crystal	space group	case	method	remark	result
adsorbate-free Ge(100) reconstructed p(2×2) with buckled dimers	-	reaction Hf(NEtMe)4 → Hf(NEtMe)3* + NEtMe* (dissociative adsorption), 1.28 nm² surface cell	rev-vdW-DF2//r2SCAN+rVV10	not checked against measurements	adsorption energy of the reactant before it reacts (negative values mean binding) -2.10 eV; reaction energy relative to the separated reactants -1.64 eV; reaction energy relative to the separated reactants, product at the best site found -2.13 eV
x = 1.5 composition of a-SiOₓ modeled by Si₄₄O₆₆	-	reaction Si-O + H2O → Si-OH + H-O of one molecule with one Si-O bond, one representative site, d(Si–O) = 1.63 Å, ∠Si–O–Si = 156°, attacked Si bound to 4 O, leaving O to 2 Si	r2SCAN+rVV10	this method missed its lab check on reaction energies; the glass is a bond-switching model	reaction free energy (25 °C, 1 bar of each gas) 0.91 eV; reaction free energy (400 °C, 1 bar of each gas) 1.49 eV; reaction free energy (900 °C, 1 bar of each gas) 2.20 eV
amorphous SiO₂ surface with 4.1 F atoms per nm²	-	reaction F* + SiMe3(NMe2) → NMe2* + SiMe3F (SiMe3(NMe2) = (dimethylamino)trimethylsilane), 1.45 nm² supercell	ωB97M-V//r2SCAN+rVV10	r2SCAN+rVV10 missed its lab check on barriers; one patch of a glass that a learned potential made; the slab has a lower form	energy barrier with respect to the adsorbed state 1.09 eV; transition-state energy referenced to the reactants at infinite separation 0.37 eV
slab model of the orthorhombic Pca21 HfO₂ (100) surface (free-standing, 6 cation layers)	-	polar axis [001], NH₃-covered surfaces (2 NH₃/25 Å² each)	HSE06 on r2SCAN+rVV10 geometries	not checked against measurements	energy of the uncleaved crystal above the bulk monoclinic phase (space group P21/c) 72.4 meV per cation
gaseous tricarbonyl(methylcyclopentadienyl)manganese (Mn(MeCp)(CO)3)	-	C atom (bonded to O and Mn; one of 3 alike), free gas-phase molecule	PBEsol ΔSCF on r2SCAN+rVV10 geometries	its lab check passed, but lacked some of these elements	C 1s core ionization energy (vacuum-level reference, calibrated using one measured peak) 292.55 eV; C 1s binding energy shift relative to C bonded to 4 H in gas-phase CH₄ 1.71 eV
CrF₃⁺ formation from gas-phase CrOF₃ (e⁻ + CrOF₃ → CrF₃⁺ + O + 2e⁻)	-	-	CCSD(T)//ωB97X-D3(BJ)	not checked against measurements; some of this molecule's thresholds have a large triples correction	0 K thermochemical limit for the reaction 15.60 eV
Mo(CH₃)Cl₃* + H* → MoCl₃* + CH₄* on Mo(110)	-	-	harmonic transition-state theory on rev-vdW-DF2	this method missed its lab check on barriers; a bond is so stretched that an adsorbate may be little more than its pieces; probably too high; only an estimate, as no saddle converged; further bonds break past the saddle	log10 of the site-normalized forward rate constant in s⁻¹ at unit coverages, 200 °C 1.9; log10 of the site-normalized forward rate constant in s⁻¹ at unit coverages, 300 °C 4.1; log10 of the site-normalized forward rate constant in s⁻¹ at unit coverages, 400 °C 5.6
diamond cubic Si	Fd-3m	In on Si's site next to Sn on Si's site, charge 0, spin 1/2, about C3v symmetry, nucleus: In with 3 Si at 2.51 Å and 1 Sn at 2.80 Å, part of the defect, 2.8 Å from the atom with the most spin	PBEsol on HSE06 geometries	-	∫(ρ↑ − ρ↓) dV over the atom's Voronoi cell 0.102 electrons
gallium arsenide	F-43m	under uniaxial compression along [100], all other stress components relaxed	RPBE	-	σ_true (compression positive) at compressive strain ε = 0.8% 0.58 GPa; σ_true (compression positive) at compressive strain ε = 2% 1.40 GPa; σ_true (compression positive) at compressive strain ε = 4% 2.73 GPa; σ_true (compression positive) at compressive strain ε = 6% 3.94 GPa; σ_true (compression positive) at compressive strain ε = 8% 5.05 GPa; σ_true (compression positive) at compressive strain ε = 10% 5.95 GPa
wurtzite GaN co-doped with Ca (8.33% of cation sites) and Hf (8.33% of cation sites)	-	(0001) monodomain film, in-plane biaxial strain 0%, a single quasi-random Ga₄₀Ca₄Hf₄N₄₈ configuration	DFT (PBEsol)	not checked against measurements	e33 1.10 C/m2; e31 -0.46 C/m2; e15 -0.31 C/m2; e31,eff of a substrate-clamped thin film -0.86 C/m2
gaseous InMe(O2CH)	-	name: (formato)(methyl)indium	ωB97X-D3(BJ)	-	Hirshfeld charge of the indium atom 0.49 e; total Hirshfeld charge of the methyl group -0.13 e; Hirshfeld charge on the formato ligand -0.36 e; Hirshfeld atomic spin population of indium 0.69; CH3 spin population (Hirshfeld) 0.23; Hirshfeld spin population on the formato ligand 0.08
bare w-ZnO(10-10)	-	Cl atom (in Cl3Hf; bonded to Hf) of the adsorbed product of the step HfCl4 → HfCl3* + Cl*, surface coverage 0.75 nm⁻²	r2SCAN on r2SCAN+rVV10 geometries	the product may have lower forms	ground-state QTAIM charge of Cl -0.60 e; net Bader charge of the core-ionized chlorine atom, core-hole charge included 0.10 e; core-hole-induced increase in the adsorbate's Bader electron count (overestimates CT) 0.25
antipolar orthorhombic (Pbca) Hf0.5Zr0.5O2 with Al on 3.12% of the cation sites and Ta on 3.12% of the cation sites	-	stress-free, one quasi-random Hf15Zr15AlTaO64 cell	r2SCAN meta-GGA	not checked against measurements	energy relative to the polar orthorhombic Pca2_1 phase -5.6 meV per formula unit
SiMe3F adsorbed on a free monolayer of MoS2	-	molecular adsorption, coverage 0.72 nm⁻²	ωB97M-V//r2SCAN+rVV10	not checked against measurements	Ead (negative values indicate attraction to the surface) -0.40 eV
monolayer of SnSe₂ atop a polar Ga₂Se₃ monolayer isostructural with α-In₂Se₃	-	1×1 on 1×1 cells, the polar layer strained to fit	r2SCAN+rVV10	not checked against measurements	biaxial strain of the α-In2Se3-type Ga2Se3 layer 1.04 %; biaxial strain Δa/a0 of the SnSe₂ sheet 0.00 %
the gas-phase dissociation Ni(OH)(Me-amd) → Ni(Me-amd) + OH	-	Me-amd: N,N'-dimethylacetamidinato	ωB97M-V//ωB97X-D3(BJ)	not checked against measurements	BDE(0 K) 3.87 eV
polar orthorhombic (Pca21) HfO2 with Gd on 6.25% of the cation sites and compensating vacancies on 1.56% of the O sites	-	(111) film at +2% biaxial strain, one quasi-random Hf30Gd2O63 cell, single domain, axis 1 the long one and 3 along the polarization as counted from fluorite	r2SCAN+rVV10	not checked against measurements	elastic constant C44 83 GPa; elastic constant C55 62 GPa; elastic constant C66 104 GPa
B in place of one Ru atom 0.8 Å below the stepped Ru(10-15) surface	-	-	BEEF-vdW on rescaled rev-vdW-DF2 geometries	the same calculation in rev-vdW-DF2 missed its lab check on pure metals	substitutional impurity formation energy (μ_B set by gaseous BH₃ minus 3/2 H₂, μ_Ru by bulk solid Ru) -0.27 eV; energy change on moving the impurity to this site from an equivalent site 3.9 Å below the surface -1.32 eV
dissociation of gaseous Co(NH₂)₂ into Co(NH₂) and NH₂	-	-	B2GP-PLYP-D3(BJ)//ωB97X-D3(BJ)	not checked against measurements	BDE(0 K) 3.76 eV
a Si vacancy near the interface of SiO2 on Si0.75Ge0.25(001) strained to Si	-	8.9 Å into the Si0.75Ge0.25 from interface 2, at a site bonded to 1 Ge + 3 Si	TASK	one site in one model; one charge is only metastable; not converged with the cell's size; the same calculation in HSE06 missed its lab check	Fermi level position above the Si₀.₇₅Ge₀.₂₅ VBM where the stable charge state changes between +2 and +1 -0.58 eV; Fermi level position above the Si₀.₇₅Ge₀.₂₅ VBM where the stable charge state changes between +1 and 0 -0.24 eV
clean TiN (100) facet	-	H2O adsorbed on a full inhibitor layer of ethanol (bound by EtOH → C2H5O* + ½ H2; 6.7 per nm²), 1.78 nm² supercell	r2SCAN+rVV10	the reference surface relaxed to a lower form	d(O_ads–Ti_surf), shortest 2.13 Å; d(H_ads–O_surf), shortest 1.66 Å; maximum fractional increase in the molecule's O-H bond length upon adsorption 5 %; net Bader charge on the adsorbed molecule 0.00 e
4H-silicon carbide	P6₃mc	Cr_Si center, 4H polytype, charge -1, spin 3/2, on the quasi-cubic site of Si, about Cs symmetry, nucleus: Si with 4 C at 1.85 to 1.91 Å, 3.12 Å from the atom with the most spin, mean of 2 alike	r2SCAN on HSE06 geometries	-	∫(ρ↑ − ρ↓) dV over the atom's Voronoi cell 0.016 electrons
bare W(110)	-	reaction Mo(MeCp)(CO)2(NO) → O* + C8H7MoNO2* (Mo(MeCp)(CO)2(NO) = dicarbonyl(methylcyclopentadienyl)(nitrosyl)molybdenum) at a full inhibitor layer of bis(dimethylamino)dimethylsilane (bound by SiMe2(NMe2)2 → SiC4H12N* + C2H6N*; 1.3 per nm²), 1.48 nm² cell, gas at 10 Pa	transition-state theory on rev-vdW-DF2//r2SCAN+rVV10	not checked against measurements; a spectator ligand has slipped on or left its metal; an unconfirmed saddle; the inhibitors move aside, over an unknown barrier; with estimated vibrations	base-10 logarithm of the per-site net rate in s⁻¹ at 150 °C, assuming no competing reactions -1.3; base-10 logarithm of the per-site net rate in s⁻¹ at 250 °C, assuming no competing reactions -2.1; base-10 logarithm of the per-site net rate in s⁻¹ at 350 °C, assuming no competing reactions -2.5
CFO adsorbed on Cu(111)	-	-	RPBE//rev-vdW-DF2	the same calculation in rev-vdW-DF2 missed its lab check	ΔE_form (ref. H₂O(g), CH₄(g), HF(g), H₂(g)) 3.09 eV
the gas-phase reaction ZnCl(NHiPr) → ZnHCl + HN=CMe2	-	-	r2SCAN-D4//PBE0-D3(BJ)	not checked against measurements	single-step enthalpy barrier at 298 K 149.1 kJ mol⁻¹
gaseous FeI2(CO)3⁺	-	doublet, rearranged, cation of: tricarbonyldiiodoiron	ωB97M-V//ωB97X-D3(BJ)	a ground state's spin is unsure; spin-contaminated; lacks the spin-orbit correction	electronic energy of the sextet relative to the doublet 0.01 eV
polar orthorhombic (Pca21) ZrO2 with Y on 6.25% of the cation sites, compensating vacancies on 1.56% of the O sites and uncompensated vacancies on 3.12% of the O sites	-	stress-free, one quasi-random Zr30Y2O61 cell	r2SCAN+rVV10	-	average Bader charge per Y atom 2.18 e; average Bader charge per Zr atom 2.61 e; average Bader charge per O atom -1.35 e
BaTiO₃(001) thin-film capacitor (polar tetragonal P4mm phase) with TiN(001) electrodes at zero bias (short circuit)	-	16 cation planes thick, ending in TiO2 below and BaO above, rock-salt TiN strained to fit the film, abrupt single-domain model, polarized away from the top interface	r2SCAN+rVV10	not checked against measurements; the electrode is strained by up to 6.1%; carriers spilled into the film in r2SCAN+rVV10, so barriers and fields reflect a pinned band edge, not the interface	OOP polarization at E = 0 for the atomic configuration at the center of the film 34.0 μC/cm2
reaction Al(CH3CH(CH2)CH3)2(Cp)* → Al(CH3CH(CH2)CH3)2* + (Cp)* on Al-terminated γ-TiAl(110)	-	-	RPBE//rev-vdW-DF2	this method puts whole depositions too far uphill	ΔE_rxn (species adsorbed separately) -0.89 eV
a 4-atom Ta cluster on bare β-Mo2N(001)	-	lowest form found, unreacted with the surface	r2SCAN+rVV10	this method missed its lab check; rests on an intact structure that is metastable against reacting with the surface; the slab's magnetism may be an artefact	energy per atom to break the cluster up completely into isolated adatoms on the surface 0.83 eV; binding energy of one atom to the rest of the adsorbed cluster, relative to an isolated adatom (positive if bound) 1.80 eV; E_form per atom (vs. bulk metal) 1.19 eV; mean adsorption energy per atom relative to free atoms (positive = exothermic) 7.12 eV; fragmentation energy into adsorbed clusters of 2 and 2 atoms 2.15 eV
strontium-doped ZrO₂ in the polar Pca2_1 phase, Sr on 3.12% of cation sites with compensating V_O on 1.56% of O sites	-	unstressed, one Zr₃₁SrO₆₃ SQS, uniform polarization inversion, SA-type oxygen displacement across the cation planes, Pbcm structure on the path	DFT (PBEsol)	not checked against measurements	barrier height for polarization switching 132.7 meV per formula unit; energy offset of the reversed-polarization state from the starting state, without dopant migration -0.1 meV per formula unit; spontaneous polarisation along c, taken as half the switched charge 64.6 μC/cm2
the aqueous reaction NH2OH + Si(NH2)3(N(SiH3)2) → Si(NH2)3(ONH2) + SiH3(NHSiH3)	-	undissociated molecules at 1 mol/L in pure water, no explicit solvent	ωB97M-V/C-PCM//B3LYP-D4	checked against only a few measurements	free-energy change ΔG from reactants to products at 25 °C -28.0 kJ mol⁻¹